Computed values

| Formula | System | Method | Remark | Result |
|---|---|---|---|---|
| the aqueous cleavage of the Si-C bond of Si(OH)2-CH2 in the ring Si(OH)2CH2(SiH2CH2) (a cluster model of SiC or SiCO) by F⁻ | 3 further explicit waters, etchant at 1 mol/L, associative path | DLPNO-CCSD(T)/CBS//B3LYP-D4 plus ωB97M-V/SMD solvation | this method missed its lab check | ΔGRC relative to isolated reactants (T = 25 °C) 22.0 kJ mol⁻¹; first transition-state free energy referenced to the reactants at infinite separation (silicon–fluorine bond formation, 25 °C) 53.8 kJ mol⁻¹; relative Gibbs energy of the intermediate adduct (25 °C, separated reactants taken as zero) 43.0 kJ mol⁻¹; Gibbs free energy of TS2 (Si–C bond cleavage with H transfer) relative to the separated reactants at 25 °C 68.8 kJ mol⁻¹; ΔG(separated reactants → product complex) at 25 °C -133.8 kJ mol⁻¹ |
| Al-N bond breaking by H3PO4(aq) in AlN modeled as an AlCl2(H2O)-NHAl(OH)2(H2O) cluster | 3 additional explicit water molecules, 1 M etchant, pathway in which the metal first binds the incoming group | PBE0-D3(BJ)/SMD//B3LYP-D4 | this method missed its lab check; includes the metal's uptake of water; the metal may hold too few waters; forms with a further bridge, which can be much lower, were left out | ΔGRC relative to isolated reactants (T = 25 °C) -27.6 kJ mol⁻¹; first transition-state free energy referenced to the reactants at infinite separation (aluminum–oxygen bond formation, 25 °C) -0.9 kJ mol⁻¹; ΔG(separated reactants → intermediate) at 25 °C, with the bond still intact and a new ligand other than water on the metal -43.9 kJ mol⁻¹; ΔG_TS2 relative to the free reactants (Al-N breaking, T = 25 °C) 12.5 kJ mol⁻¹; ΔG(separated reactants → product complex) at 25 °C -105.7 kJ mol⁻¹ |